DFT results

Q: What does r²SCAN give for NaBaPtSb (space group No. 216)?
A: The volume per atom is 25 A^3/atom.

Task: estimate the r²SCAN result for FeCoNi2P2 (space group P21/m).
Answer: volume per atom 11 A^3/atom

Task: estimate the r²SCAN result for LiErO2 (space group P21/c) (remark: 4f moments left out).
Answer: net spin moment 0.0 μB per atom

Q: What does LDA give for BaTiF6 (barium hexafluorotitanate) (space group No. 166)?
A: The net spin moment is 0.0 μB per atom.

Task: estimate the HSE06 result for Y(SH)S (space group No. 11).
Answer: theoretical minimum vertical gap between the valence and conduction bands 3.12 eV

Task: estimate the PBE result for HgCo2S2 (space group No. 139).
Answer: density 5.60 g cm⁻³, decomposition energy ΔE_d (compound minus competing phases) 53 meV/atom, cohesion energy 3.59 eV/atom and density of states at the Fermi energy 0.53 per eV per atom

Q: What does r²SCAN give for Cs2SnF6 (space group P-3m1)?
A: The density is 4.78 g cm⁻³, the decomposition energy ΔE_d (compound minus competing phases) is -66 meV/atom and the cohesion energy is 4.12 eV/atom.

Task: estimate the r²SCAN result for NaGe3P3 (space group Pmc21).
Answer: E_form -0.2 eV/atom

Task: estimate the PBE result for a (110)-oriented surface of NbPt2 (space group No. 71).
Answer: surface energy γ 1.9 J/m^2

Task: estimate the r²SCAN result for NiRhGaGe (space group No. 146).
Answer: E_form -0.5 eV/atom

Q: What does PBE give for La2Tl (space group No. 139)?
A: The volume per atom is 35 A^3/atom.

Q: What does r²SCAN give for Si: silicon with 2 B added and 3 Si removed, in charge state −2, structure e47b83?
A: The net change in energy since the start is -0.28 eV.

Task: estimate the r²SCAN result for PdPt4Si (space group I4/mcm).
Answer: net spin moment 0.0 μB per atom

Task: estimate the VASP (PBEsol with hybrid band edges) result for Ge with 20% Si, doped with 10^19.7 cm⁻³ Ga, grown at 800 °C.
Answer: log₁₀ of the free-hole density n_h in cm⁻³ 19.70, log10(compensating charge concentration [cm^-3]) 12.43, solid solubility as log10(atoms/cm³) 20.44 and supersaturation (μ − μ_sat) -0.393 eV

Task: estimate the effective-mass theory with HSE06 parameters and dopant level result for Ga-doped Si (1.5×10¹³ cm⁻³) under +0.42% strain (remark: the next with an even envelope).
Answer: energy difference between the ground state and the next level 30.8 meV

Q: What does r²SCAN give for a neutral N vacancy defect (Vac(N)) in SrBe2N2 (space group No. 140) (N-rich growth conditions)?
A: The E_form is 5.0 eV.

Task: estimate the PBE result for Ba2La7In3O3 (space group No. 65).
Answer: E_form -1.4 eV/atom

Task: estimate the VASP (PBEsol) result for 4H-SiC with indium doping of 10^17 cm⁻³ for a growth temperature of 1700 °C and an anion share of 1 (remark: in holes, at the solubility limit).
Answer: base-10 logarithm of the doping limit per cm³ 13.95

Task: estimate the r²SCAN result for TmPtAs (space group No. 194).
Answer: density 12.49 g cm⁻³, decomposition energy ΔE_d (compound minus competing phases) 25 meV/atom and density of states at the Fermi energy 0.21 per eV per atom

Q: What does r²SCAN give for Y2Ru2Al (space group No. 64)?
A: The net spin moment is 0.0 μB per atom.

Q: What does r²SCAN give for Re2Si (space group No. 139)?
A: The density is 16.48 g cm⁻³, the decomposition energy ΔE_d (compound minus competing phases) is 28 meV/atom, the cohesion energy is 6.70 eV/atom and the density of states at the Fermi energy is 0.36 per eV per atom.

Q: What does r2SCAN+rVV10 give for a (100)-oriented surface of NaCl-type lutetium monosulfide?
A: The surface energy γ is 0.8 J/m^2.

Q: What does r2SCAN+rVV10 give for pyrite-type NiSe2 (space group Pa-3)?
A: The net spin moment is 0.0 μB per atom.

Task: estimate the r²SCAN result for the (101) surface of La3Mg3Ni2Au (space group Pnma) (no spin).
Answer: work function Φ 2.7 eV